At the r2SCAN-L level, Tl6SePo2 in No. 12 (remark: doubtful: it includes the strain energy of another functional's geometry) shows a ΔEf of -0.27 eV atom⁻¹. At the HISS level, Nb8MoRh7 in No. 69 (two dopants in close proximity) shows an average DOS within approximately ±0.4 eV of the Fermi level of 0.677 states/eV per atom. According to HSE06, a phosphorus-on-oxygen substitution (P_O) (next to 6 La) in La3CdO4 in No. 221 (12.5% P doping) has an average DOS within approximately ±0.4 eV of the Fermi level of 0.286 states/eV per atom. According to AM05, Mg4AuSn in No. 166 has an average DOS within approximately ±0.4 eV of the Fermi level of 0.373 states/eV per atom. At the HSE06 level, IrPtNi2Al4 in No. 107 (remark: doubtful: it includes the strain energy of another functional's geometry) shows a ΔEf of -0.91 eV atom⁻¹. According to rev-vdW-DF2, BiAs2SbSe2Te4 in No. 6 has a ΔEf of -0.10 eV atom⁻¹. According to MACE-MPA-0 (machine-learned potential), Y6In3O2 in No. 139 has a Voigt–Reuss–Hill shear modulus of 29.73 GPa, a polycrystalline Young's modulus (Hill) of 75.92 GPa, a C11 of 91.22 GPa, a C12 of 46.77 GPa, a C13 of 31.59 GPa and a C33 of 107.7 GPa. According to PET-OMAD-S (machine-learned potential), In4HgTe3 in No. 13 has a lowest q = 0 optical phonon frequency ν_opt (minus sign if imaginary) of 28.87 cm^-1. At the r2SCAN+SOC level, a neutral Kr interstitial in Ba2Ag4BiAs3 in P-4m2 (30-atom cell, from the pure elements) (remark: doubtful: it includes the strain energy of another functional's geometry) shows a ΔEf of 3.81 eV. According to HSE06, a phosphorus-on-tellurium substitution (P_Te) in CdHgSeTe in No. 26 (25% P doping) has a calculated largest gap near EF of 0.682 eV and a calculated energy gap between occupied and unoccupied states of 0.000 eV. At the r2SCANh level, substitutional cadmium (Cd_Si) in hexagonal diamond Si (1 in every 48 substituted) shows a highest spin magnetic moment among all atomic sites of 0.084 Bohr magnetons. According to vdW-DF-cx, Sn2PtSe4S2 in No. 12 (remark: doubtful: it includes the strain energy of another functional's geometry) has a ΔEf of -0.41 eV atom⁻¹. According to PBEsol, a neutral Au-on-Bi antisite in CaAuBi in R-3m (24-atom cell, from the pure elements) has a ΔEf of 0.63 eV. At the r²SCAN level, the fluorite-type PtSn2 (1 1 0) surface in No. 225 (slab thickness = 6.8 Å) shows an average DOS within approximately ±0.2 eV of the Fermi level of 0.609 states/eV per atom. According to HSE06, a neutral N vacancy (next to 1 Ge, 2 Y and 1 Zn) in YZnGeN3 in Cc (36-atom cell) has an avg. 1NN radial relaxation around the defect (+ outward, − inward) of -0.023 Å and a largest atomic shift in the host crystal of 0.163 Å. At the SevenNet-0+D3(BJ) (machine-learned potential) level, a neutral missing silicon atom (v_Si) in a sheet of YSiTe3 (vs. pure elements, 40 atoms/cell) (remark: doubtful) shows a ΔEf of 1.09 eV. According to PBEsol, the TiMnRh2 (1 1 0) surface in No. 123 (slab thickness = 4.3 Å) (remark: doubtful) has an average DOS within approximately ±0.2 eV of the Fermi level of 0.841 states/eV per atom and a spin polarization near the Fermi level of 18.68 %. At the evGW0@r2SCAN level, a rhenium-on-manganese substitution (Re_Mn) in MnCl2Br2 in No. 2 (1 in every 6 substituted) shows a calculated largest gap near EF of 1.295 eV and a calculated energy gap between occupied and unoccupied states of 1.295 eV. At the HSE06 level, BaPb2C2O6F2 in No. 166 (remark: doubtful: it includes the strain energy of another functional's geometry) shows a ΔEf of -2.01 eV atom⁻¹. According to r²SCAN, the (11-20) surface of CsCaInBr6 in P312 (7.2 Å film) has a surface formation energy of 0.14 J/m^2. According to HSE06, an antimony-on-tantalum substitution (Sb_Ta) in Ta2Co in No. 140 (1 in every 16 substituted) has an average DOS within approximately ±0.4 eV of the Fermi level of 0.635 states/eV per atom. At the MS-B86bl level, the (010) surface of InGa3AlP5 in Cm (5.9 Å film) shows a VBM depth below vacuum of 5.49 eV. According to r²SCAN, a (110) thin film of LaScAgGa (thickness ≈ 13 Å, Sn substituted for the outermost Ga) has an electron work function of 3.19 eV. At the r2SCAN+D4 level, the In2GaAl2As5 (0 1 0) surface in No. 44 (slab thickness = 8.3 Å) shows an EA of 3.97 eV. At the r2SCAN+D3(BJ)-ATM level, the (010) surface of Hg2Zn3Se3Te2 in Cm (4.2 Å film) shows a VBM depth below vacuum of 5.68 eV. According to HISS, the (110) surface of In2PAs in Pmn21 (8.2 Å film) has a calculated band-gap energy of 1.47 eV. At the r²SCAN level, the CsCl-type LaTl (1 1 0) surface (slab thickness = 13.9 Å) shows an average DOS within approximately ±0.2 eV of the Fermi level of 0.873 states/eV per atom. According to HSE06, the Pb4SnSe5 (1 0 0) surface in No. 12 (slab thickness = 12.4 Å) has an EA of 3.61 eV. At the PET-MAD-S 1.6 (machine-learned potential) level, Ag8Sn3 in No. 12 shows a lowest q = 0 optical phonon frequency ν_opt (minus sign if imaginary) of 38.88 cm^-1. At the r2SCAN+SOC level, neutral antisite tin on the palladium sublattice (Sn_Pd) (site 2 of 2) in Pd3Sn in No. 139 (32 atoms per supercell) shows an average DOS within approximately ±0.4 eV of the Fermi level of 0.404 states/eV per atom. According to rev-vdW-DF2, Ru2PtNiAl4 in No. 123 has an average DOS within approximately ±0.2 eV of the Fermi level of 0.277 states/eV per atom. According to r²SCAN, a nickel-on-palladium substitution (Ni_Pd) in Pd2Cu2Sn in No. 12 (1 in every 12 substituted) has an average DOS within approximately ±0.4 eV of the Fermi level of 0.371 states/eV per atom.